First-principles data

Al4P2AsSb (Amm2, no. 38), Se substitutional on As (Se_As), 1 in 6 / HSE06 hybrid DFT (remark: doubtful) / substitution energy 0.49 eV
BaYAgTe3 (Cmcm, no. 63), As substitutional on Te (As_Te) (3-fold site), 1 in 18 / DFT (PBEsol) (remark: doubtful) / substitution energy 1.40 eV
D022 NbPd3, Re substitutional on Nb (Re_Nb), 1 in 9 / MACE-MPA-0 (machine-learned potential) / substitution energy 2.35 eV
KNa2SbCl6 (R3), Sr substituting for Na (site 1 of 2), 1 in 8 / r2SCAN meta-GGA / substitution energy -0.70 eV
tetragonal lead titanium oxide (P4mm, no. 99), Fe substitutional on Pb (Fe_Pb), 1 in 8 / r2SCAN+rVV10 (remark: doubtful: the cell isn't fully relaxed) / substitution energy 1.74 eV
Y2Pd4ZnSi3 (P-4m2, no. 115), Cd substitutional on Zn (Cd_Zn), 1 in 4 / r2SCAN+SOC (remark: doubtful: it includes the strain energy of another functional's geometry) / substitution energy 0.77 eV
In4Ga2Te3Se3 (P3m1, no. 156), P substitutional on Te (P_Te) (site 3 of 3), 1 in 9 / r2SCAN+rVV10+SOC (remark: doubtful: it includes the strain energy of another functional's geometry) / substitution energy 1.14 eV
W2NiB2 (Immm), C substituting for B, 1 in 14 / SOGGA11 (remark: doubtful: it includes the strain energy of another functional's geometry) / substitution energy 1.72 eV
Ca2Pd6As3 (P31m, no. 157), Cd substitutional on Ca (Cd_Ca), 1 in 6 / r2SCAN+SOC (remark: doubtful: it includes the strain energy of another functional's geometry) / substitution energy 2.73 eV
SrPt3Si2 (P63/mmc, no. 194), Co substitutional on Pt (Co_Pt) (7-fold site), 1 in 18 / SevenNet-0 (machine-learned potential) / substitution energy 0.82 eV
Zr5Ge4 (P63/mcm, no. 193), Ti substitutional on Zr (Ti_Zr) (7-fold site), 1 in 20 / PET-OMat-S (machine-learned potential) / substitution energy 0.52 eV
YPdGa2 (Cmcm, no. 63), Ge substitutional on Ga (Ge_Ga), 1 in 16 / PET-OMAD-S (machine-learned potential) / substitution energy -0.07 eV
YAgIn5 (P4/mmm, no. 123), Cd substitutional on In (Cd_In) (12-fold site), 1 in 20 / vdW-DF-cx (remark: doubtful: it includes the strain energy of another functional's geometry) / substitution energy -0.18 eV
Ga2Al3BN6 (R3), Hg substituting for Ga (site 2 of 2), 1 in 8 / HSE06 hybrid DFT (remark: doubtful: it includes the strain energy of another functional's geometry) / substitution energy 5.91 eV
Pb4Sn2Se5Te (P3m1, no. 156), Sb substitutional on Pb (Sb_Pb) (site 1 of 4), 1 in 12 / r2SCAN meta-GGA / substitution energy 1.63 eV
Ga2AlAs3 (R3, no. 146), Si substitutional on Al (Si_Al) (site 1 of 2), 1 in 8 / DFT-LDA (remark: doubtful: it includes the strain energy of another functional's geometry) / substitution energy 1.66 eV
Pd2NiZn (Fm-3m, no. 225), Ag substitutional on Pd (Ag_Pd), 1 in 16 / PET-OMat-S (machine-learned potential) / substitution energy 0.64 eV
Sc2Hf2Co3 (R-3m, no. 166), Zr substitutional on Sc (Zr_Sc), 1 in 8 / r2SCAN meta-GGA / substitution energy 0.19 eV
AgCuHgGeTe4 (I-4, no. 82), Na substitutional on Hg (Na_Hg), 1 in 5 / vdW-DF-C09 (remark: doubtful: it includes the strain energy of another functional's geometry) / substitution energy -0.73 eV
LuCuIn (P31m, no. 157), Zr substitutional on Lu (Zr_Lu), 1 in 9 / HSE06 hybrid DFT / substitution energy 0.59 eV
TiCo4Cu (F-43m, no. 216), Pt substitutional on Cu (Pt_Cu), 1 in 4 / r2SCAN meta-GGA (remark: doubtful: it includes the strain energy of another functional's geometry) / substitution energy -1.36 eV
SnGeSi10 (P3m1, no. 156), Mg substitutional on Sn (Mg_Sn), 1 in 4 / HSE06 hybrid DFT (remark: doubtful: it includes the strain energy of another functional's geometry) / substitution energy 1.13 eV
calcium pyrotantalate (C2/m, no. 12), vanadium substitutional on Ta, 1 in 6 / HSE06 hybrid DFT / substitution energy 1.57 eV
Ni5GeSi (P4/mmm, no. 123), Ga substitutional on Ge (Ga_Ge), 1 in 4 / DFT-LDA (remark: doubtful: it includes the strain energy of another functional's geometry) / substitution energy -0.16 eV